Simulation summary

Compound & Symmetry & System & Theory & Remark & Result \\
\hline
Ru(0001), with a quarter layer of O in hcp hollows (2×2) & - & gain peak (mostly the C-H stretch of CH3 bonded to N; the highest in wavenumber of 3 such) in the infrared difference spectrum (after less before, reacting groups only, field normal to the surface, 20 cm-1 line width) of the step Hf(NMe2)4 → Hf(NMe2)3* + NMe2*, 1.0 nm² cell & r2SCAN+rVV10 & not checked against measurements; the product may have lower forms & IR intensity gain per cell, expressed as a single line of equal peak height 85 km/mol \\
RuSi & Pm-3m, no. 221 & Na_Si defect, chemical potentials bounded by the elemental phases or spontaneous vacancy formation, competing compounds not considered & optB86b-vdW on r2SCAN geometries & not checked against measurements; may not be converged with the cell's size & Na impurity formation energy in the Ru-rich limit, referenced to bulk Na 0.75 eV; Na impurity formation energy in the Si-rich limit, referenced to bulk Na 1.35 eV \\
cubic diamond (C) & - & Cd_C defect, charge 0, spin 1, about C3v symmetry, nucleus: Cd with 12 C at 1.89 to 2.57 Å, part of the defect, 1.92 Å from the atom with the most spin & hybrid DFT (HSE06) & the isotropic part lacks core polarization & ¹¹¹Cd isotropic hyperfine coupling constant 385 MHz; ¹¹¹Cd dipolar hyperfine constant A_dip (A∥ = A_iso + 2A_dip) 82.9 MHz \\
CaF2 & Fm-3m & O on F's site, net spin 0 μB at charge +1 and 1 μB at charge 0 & hybrid DFT (HSE06) & a lower electronic state was found; one vibration describes it poorly; such values missed their lab check & Huang–Rhys factor for lattice relaxation after the charge-state change 0 → +1, evaluated in charge state +1 47; effective phonon energy ħΩ in charge state +1, along the +1/0 configuration coordinate 73 meV; Huang–Rhys factor for lattice relaxation after the charge-state change +1 → 0, evaluated in charge state 0 180; effective phonon energy ħΩ in charge state 0, along the +1/0 configuration coordinate 30 meV \\